First-principles data

Compound  Space group  Case  Theory  Remark  Result  expt.
TaNbN2  C2/m  -  PBE  -  DOS near EF (about ±0.2 eV) 0.362 states/eV per atom  -
Sr2HfNbO6  P4/mmm  under 5 GPa pressure  PBEsol  -  DOS near EF (about ±0.2 eV) 0.218 states/eV per atom  -
EuLi2Ag3  Cmmm  -  PBEsol  doubtful  DOS near EF (about ±0.2 eV) 0.860 states/eV per atom; spin polarisation near the Fermi level 53.57 %  -
AgNiAsBr  R3m  -  PBE  -  DOS near EF (about ±0.2 eV) 0.666 states/eV per atom; average electron speed at the Fermi level 3.239 10⁵ m/s  -
NiCuAl2  P2/m  +1% biaxial strain in the (001) plane, other dimensions held  PBEsol  -  DOS near EF (about ±0.2 eV) 0.368 states/eV per atom; average electron speed at the Fermi level 6.647 10⁵ m/s; E(ε) − E(0) 2.605 meV per atom; average in-plane stress (tensile positive) 3.299 GPa  -
Ni2AuAg  Pmm2  -  PBE  -  DOS near EF (about ±0.2 eV) 1.149 states/eV per atom; average electron speed at the Fermi level 2.434 10⁵ m/s; spin polarisation near the Fermi level -62.01 %; largest local spin magnetic moment μ_spin 0.407 μB  -
Hg2Sb2Te5  P-3m1  +2% biaxial strain in the (0001) plane  r2SCAN+rVV10  doubtful  DOS near EF (about ±0.2 eV) 0.188 states/eV per atom  -
CoNiSi2  Pmc21  (010)-plane biaxial strain: -1.5%  PBE  -  DOS near EF (about ±0.2 eV) 0.330 states/eV per atom; E(ε) − E(0) 5.543 meV per atom; average in-plane stress (tensile positive) -5.001 GPa  -
Ba2N  R-3m  -  PW91  -  DOS near EF (about ±0.2 eV) 0.625 states/eV per atom; average electron speed at the Fermi level 2.805 10⁵ m/s  -
TiSe2  -  two-dimensional crystal  PBE  -  DOS near EF (about ±0.2 eV) 0.301 states/eV per atom; mean 2D Young's modulus 59.76 N/m  -
LiOsO3  R-3c  (0001)-plane biaxial strain: +1.5%  PBEsol  -  DOS near EF (about ±0.2 eV) 0.534 states/eV per atom; E(ε) − E(0) 3.872 meV per atom; average in-plane stress (tensile positive) 4.359 GPa  -
WTi3CN3  P3m1  [11-20] axis strained uniaxially by +1%  PBE  -  DOS near EF (about ±0.2 eV) 0.671 states/eV per atom; E(ε) − E(0) 1.408 meV per atom; uniaxial stress (tension positive) 4.382 GPa  -
YMoSe3  P3m1  (0001)-plane biaxial strain: +3.6%  LDA  -  DOS near EF (about ±0.2 eV) 0.888 states/eV per atom; spin polarisation near the Fermi level -19.86 %; largest local spin magnetic moment μ_spin 0.686 μB  -
CrN  P63/mmc  same cell size and shape as MoN  r2SCAN  -  DOS near EF (about ±0.2 eV) 0.247 states/eV per atom; spin polarisation near the Fermi level 64.48 %; largest local spin magnetic moment μ_spin 3.037 μB  unstrained CrN (phase not stated): ordered moment 2.4 μB (for Cr, 77 K)
SnGe6Pb  P3m1  -  r2SCAN  -  DOS near EF (about ±0.2 eV) 0.083 states/eV per atom  -
Mn2FePd3  Pmmm  -  LAK  not the ground state  DOS near EF (about ±0.2 eV) 0.422 states/eV per atom; spin polarisation near the Fermi level -45.09 %; largest local spin magnetic moment μ_spin 4.048 μB  -